Simulation summary

Calculations on nickel-site palladium (PdNi) in NiWO$_{4}$ (nickel tungstate) [P2/c, No. 13] (25% Pd) with PBEsol+SOC (remark: not the ground state) yield a cell spin magnetic moment of 4.002 μ_B, a largest local spin magnetic moment μ$_{spin}$ of 1.520 μ_B and a magnitude of the largest atomic orbital magnetic moment of 0.192 μ_B.
With DFT (PBEsol), we obtain for the (10$\bar{1}$1) facet of RaSb$_{2}$O$_{6}$ [P$\bar{3}$1m, No. 162] (11.0 Å film) (remark: doubtful: the cell isn't fully relaxed) a valence band maximum below the vacuum level of 6.7 eV.
Calculations on indium-site gallium (GaIn) (11-fold site) in Ni-Ag-In compound Ni$_{4}$Ag$_{3}$In$_{3}$ [P$\bar{3}$m1, No. 164] (1 in 9) with r²SCAN+SOC yield an energy of substitution of 0.0 eV.
Calculations on a (11-20) film of MgSc2Au4In (about 12 Å thick ({110} on the underlying cubic axes), with Al for the outermost In) with HSEsol yield an electronic DOS in a window of about ±0.2 eV centered on the Fermi energy of 0.402 states/eV per atom.